Simulation summary

Formula, Symmetry, Case, Functional, Remark, Result, experiment
triclinic Gd3AlO6, P-1, -, DFT-r2SCAN, -, K0 149 GPa, -
triclinic RbSbBrF3, P-1, -, the Bethe-Salpeter equation (on r2SCAN's bands), -, BSE-calculated electron–hole binding energy of the lowest-lying spin-singlet exciton 1.451 eV; exciton singlet–triplet splitting 537.4 meV; oscillator strength of the first bright exciton along its strongest polarization direction 7.86 per nm³; total oscillator strength of the lowest bright exciton 2.62 per nm³; E(first non-dark singlet) − E(S1) 219 meV; energy offset ΔE of the lowest optically bright exciton from the lowest singlet state 219 meV, -
AgZnInS3, Cm, -, r2SCAN's bands fitted to HSE06's (with spin-orbit coupling), -, input bandgap (HSE06+SOC) 1.56 eV, -
rhombohedral Zn2InSbO6, R3, -, DFT-HSE06, -, calculated band-gap energy 3.1 eV, -
tetragonal Ti5Te4, I4/m, -, DFT-r2SCAN, -, formation enthalpy -0.8 eV per atom, -
CuCd2GaSe2S2, Cm, -, DFT-HSE06, -, calculated band-gap energy 1.1 eV, -
tetragonal Pd5SnSe2, I4/mmm, (001) facet, r2SCAN+rVV10, -, workfunction 5.0 eV, -
triclinic Ga2Ti2O7, P-1, -, r2SCAN+U, -, formation enthalpy -2.8 eV per atom, -
YAuIn2, I4/mmm, (101) surface, DFT-r2SCAN, -, workfunction 3.7 eV, -
orthorhombic YGe3, Cmcm, -, DFT-PBEsol, -, K0 83 GPa, -
Ti5Al2C3, R-3m, -, DFT-r2SCAN, -, bandwidth of hyperbolic dispersion 0.00 eV; C* 2; CIE 1976 lightness (L*) 73.2; a* (CIE 1976 L*a*b*) 2; CIE b* -2; minimum plasma energy over polarizations 1.57 eV, -
tetragonal Ga11S16, P-4m2, -, DFT-r2SCAN, -, calculated band-gap energy 0.0 eV, -
Mg2InSbN4, Pmn21, start: r²SCAN, GW (G0W0@r2SCAN), -, calculated band-gap energy 2.5 eV, -
AuCu3-type USn3, -, -, DFT-r2SCAN, -, largest site-resolved magnetic moment 2.49 Bohr magnetons; μ0M 0.00 T; Fermi-level spin polarization magnitude 0.00 %; min(E_non-FM) − EFM -109 meV per magnetic atom, -
wurtzite aluminum nitride, -, -, Boltzmann equation in the hybrid HSE06, -, "relative coherence contribution to the lattice thermal conductivity at 300 K (BTE, HSE06) 0.03 %; lattice thermal conductivity anisotropy ratio κ_max/κ_min at 300 K (BTE, HSE06) 1.10; lattice thermal conductivity along the least conductive direction at 300 K (BTE, HSE06) 312.02 W/(m·K); mean ratio of phonon linewidth to phonon frequency at 300 K from the Boltzmann equation with HSE06 force constants 0.19 %; average lattice thermal conductivity at 300 K (HSE06) 332.93 W/(m·K)", thermal conductivity = 2.85 W/(cm K) (2H)
cubic Al8SbAs7, F-43m, -, DFT-r2SCAN, -, formation enthalpy -0.6 eV per atom, -
α-B2O3, P3121, (01-11) surface, DFT-r2SCAN, -, surface energy σ 0.4 J/m2, B2O3 (phase not stated): mean surface energy = 0.096 J/m² (solid)
monoclinic KCuMnSe3, P21/m, -, DFT-r2SCAN, -, volume per atom 23 Å^3/atom, -
tetragonal MnCo2Ga3, P4/mmm, -, DFT-r2SCAN, -, modulus of rigidity 64 GPa; Young's modulus 165 GPa, -
tetragonal TiNbO4, I41md, -, r2SCAN+U, -, volume per atom 11 Å^3/atom, -
tetragonal CuGa3P2Se2, P-4m2, "temperature: 600, carriers: holes, doping: 19", DFT-r2SCAN, -, "AMSET-calculated p-type mobility at 600 K along the axis with the second-highest mobility 25 cm2/V·s; inverse hole lifetime due to polar phonons in the impurity-free crystal at 600 K 84.6 per ps; doping-optimised p-type AMSET power factor along the most favourable axis at 600 K 39.6 μW/(cm K²); best-to-worst-axis S²σ ratio at 600 K from AMSET, at the hole concentration that maximises the best-axis S²σ 13.8; figure of merit zT at 600 K and optimal hole doping, using an assumed value of κl 0.80", -
2H-barium nickelate, -, -, harmonic phonons in HSE06 (as a correction to r2SCAN's), -, "highest zone-centre mode wavenumber from HSE06 neglecting LO/TO splitting 667 cm^-1; largest imaginary phonon frequency (HSE06, given as negative, 0 if none) -33 cm^-1; wavenumber of the lowest-lying q = 0 optical phonon at the HSE06 level (negative for an unstable mode) -8 cm^-1; phonon ω_min over cell-doubling q (HSE06, < 0 if imaginary) -33 cm^-1; highest HSE06 phonon frequency 694 cm^-1", -
orthorhombic strontium thiogallate (SrGa2S4), Cccm, -, ensemble Monte Carlo (on r2SCAN's valleys corrected by HSE06), -, drop in electron drift velocity from its peak to its value at twice the peak field 9 %; maximum electron drift velocity 0.966 10⁷ cm/s; electric field to reach 90% of the maximum electron drift velocity 160 kV/cm; electron mobility parallel to the electric field (Monte Carlo) 86 cm2/V·s; average energy per electron in an electric field of 100 kV/cm 0.064 eV; mean electron velocity over the first 50 nm of travel (E = 100 kV/cm) 0.65 10⁷ cm/s, -
NiMnSc2O6, P21/c, "temperature: 300, mass of: Sc, mass: 88.9", "Boltzmann equation in r2SCAN+U, with Sc's mass set to 88.9", -, "average phonon linewidth-to-frequency ratio at 300 K from the r2SCAN+U Boltzmann transport equation with the mass of one element modified 2.76 %; interband tunnelling share of the lattice thermal conductivity at 300 K (Boltzmann equation, r²SCAN+U, modified mass for one element) 13.67 %; relative contribution of four-phonon processes to the scattering of heat-carrying modes at 300 K, from the r²SCAN+U Boltzmann transport equation with the atomic mass of one element modified 14.9 %; mean free path above which phonons carry half of the heat at 300 K (Boltzmann transport equation, r²SCAN+U, altered mass for one element) 24.2 nm", -
rhombohedral CdClF, R-3m, -, r2SCAN+rVV10, -, calculated difference between the minimum direct gap and the fundamental band gap of the freestanding monolayer 0.00 eV; isolated-layer ionization energy IE (work function if metallic) 8.51 eV; vacuum level difference across the freestanding monolayer 0.00 eV; calculated band gap shift of the free-standing single layer relative to the bulk 0.29 eV; net magnetic moment per unit area of a freestanding monolayer 0 μB per nm², -
orthorhombic K2PdBi2, Cmcm, -, DFT-HSE06, -, calculated minimum vertical gap between the valence and conduction bands 0.85 eV, -
cubic EuCu3O4, Pm-3n, -, Boltzmann equation in r2SCAN+U, "without scattering by electrons or spins; metallic, and in good metals electrons carry most of the heat; the lattice part leaves out scattering by electrons, so may be too high", r2SCAN+U Boltzmann-transport phonon thermal conductivity anisotropy factor (highest/lowest direction) at T = 300 K 1.00; r2SCAN+U BTE phonon thermal conductivity κph in the direction of poorest heat conduction at 300 K 5.33 W/(m·K); average lattice thermal conductivity at 300 K from the Boltzmann transport equation with r2SCAN+U 5.33 W/(m·K), -
hexagonal HgP2, P63/mmc, -, optB86b-vdW, -, formation enthalpy 0.0 eV per atom, -
Mg2ZrO4, C2/m, temperature: 300, DFT-HSE06, -, "maximum directional lattice thermal conductivity κ_lat at T = 300 K (BTE with HSE06 force constants) 16.44 W/(m·K); isotropic average of κl at 300 K in the absence of isotopic disorder (HSE06 Boltzmann transport calculation) 13.21 W/(m·K); 4ph share of the total scattering rate of heat-carrying phonons at 300 K (HSE06 phonon BTE) 10.4 %; phonon mean free path at which the normalized cumulative κL reaches 0.5 (BTE with HSE06, T = 300 K) 81.6 nm; κ_lat (a axis, 300 K, HSE06 BTE) 9.22 W/(m·K); lattice thermal conductivity along the b axis at 300 K from the Boltzmann transport equation with HSE06 16.44 W/(m·K)", -
211 MAX phase vanadium aluminum carbide, -, (20-21) facet, DFT-r2SCAN, -, surface energy σ 2.4 J/m2, -
monoclinic Ni3Sn4, C2/m, -, DFT-r2SCAN, -, "√⟨v_F²⟩ 6.44 10⁵ m/s; Drude plasma frequency for E ∥ a 4.08 eV; Drude plasma frequency for E ∥ b 5.74 eV; ωp,c 4.85 eV", -
orthorhombic CsAu3Ga2, Pnma, -, "Meep, on r2SCAN", -, wire-grid PER at 193 nm 12.0 dB; wire-grid transmittance T at λ = 193 nm 24 %, -